Simulation summary

cassiterite (SnO₂), P substituting for O (PO), net charge +3, off-centre P in the optimised geometry, akin to an interstitial with an adjacent vacancy / r2SCAN meta-GGA / on-site force constant of P (softest direction) 20.9 eV/Å² / on-site force constant of P (intermediate direction) 24.7 eV/Å² / on-site force constant of P (stiffest direction) 30.9 eV/Å²